Computed values

[DFT (r2SCAN)] CoLa3C4 (space group C2/m): unscreened plasma energy of free electrons = 2.07 eV, least unscreened plasma energy over polarisations = 1.54 eV, lowest plasmon = 12.30 eV, plasmonic quality −ε1/ε2 at 633 nm = 0.09, sunlight absorbed by an opaque piece = 49 %, daylight through a 10 nm film = 36 %
[DFT (r2SCAN)] TaW2 (space group C2/m): states at the Fermi level per eV per atom of its element (Ta 5d) = 0.35, states at the Fermi level per eV per atom of its element (W 5d) = 0.28
[DFT (r2SCAN)] Rh3InSr2O8 (space group R3m): energy above hull = 92 meV/atom, cohesive energy = 4.89 eV/atom, density = 6.07 g/cm³
[DFT (r2SCAN)] trilithium arsenide (Li3As) (space group P63/mmc): gap slope with pressure = -38.8 meV/GPa, calculated gap slope with log volume = 1.43 eV, calculated least direct gap slope with log volume = -4.36 eV, hydrostatic bulk modulus = 36.8 GPa